Calculated properties

amorphous InGaZnO4 of low density (5.24 g/cm³), O atom (bonded to 1 In, 1 Ga and 2 Zn; 3.12 Å from the defect) at interstitial H (charge +1; as a hydroxyl; nearest metals Ga at 2.4 Å, Zn at 2.5 Å, Ga at 2.7 Å, Ga at 3.4 Å and Zn at 3.5 Å); DFT (r2SCAN) (remark: not checked against measurements; a learned potential made the glass; without the cell's charged background, about 0.2 eV higher per unit of positive charge; with the core hole its sign may differ); initial-state ΔBE(O 1s) vs. the O mean in the defect-free film 0.85 eV; defect-induced initial-state shift in the O 1s binding energy of the same atom 0.09 eV